Computed values

When a surface Si atom (bonded to 3 Si, and to O of the adsorbate; 0.4 Å below the adsorbate-free surface's top heavy atom) beside intact adsorbed hexafluoroacetylacetone (enol) on bare Si(100), with buckled dimers (p(2×2)) (coverage 0.85 per nm²) is calculated with r2SCAN on r2SCAN+rVV10 geometries, the Bader effective charge of silicon in the ground state is 0.64 e and the final-state partial charge on Si from Bader analysis, including the charge of the core hole is -0.34 e.
We ran r2SCAN on r2SCAN+rVV10 geometries on a Si atom (bonded to 3 C and N) of intact adsorbed SiMe3(NEt2) on dried amorphous SiO2, with strained, exposed Si and 1.4 free OH per nm² (coverage 0.69 per nm²) (remark: one small patch, and a learned potential made the glass; the surface is metastable, as it has a lower form) and found that its Bader effective charge of silicon in the ground state is 2.81 e, its final-state partial charge on Si from Bader analysis, including the charge of the core hole is 1.96 e and its adsorbate's uptake of Bader electrons in response to core ionisation (overstates the charge transfer) is 0.09.
When a surface Si atom (bonded to 4 Ni and Si, and to F of the adsorbate; 0.1 Å above the adsorbate-free surface's top heavy atom; one of 2 alike) beside reacted XeF2 (split into Xe (on Ni) and 2 × F (on Si)) on bare (010) surface of NiSi (space group Pnma, b < a and b < c) (adsorbed at a surface density of 0.89 × 10¹⁴ per cm²) is calculated with r2SCAN on r2SCAN+rVV10 geometries (remark: the thin slab distorts; the surface is metastable, as it has a lower form; other products may be lower), the Bader effective charge of silicon in the ground state is 1.05 e and the final-state partial charge on Si from Bader analysis, including the charge of the core hole is 0.40 e.
We ran DFT-r2SCAN on a H_i-V_N pair in beta-silicon nitride (charge -2, on the N site with 3 Si at 1.73 to 1.74 Å, atom: Si with 1 H at 1.54 Å, 3 N at 1.95 to 2.08 Å and 2 Si at 2.41 Å, 1.1 Å from the defect) and found that its ground-state partial charge on silicon from Bader analysis is 2.50 e and its shift in the QTAIM atomic charge of Si from its value in the defect-free crystal is -0.58 e.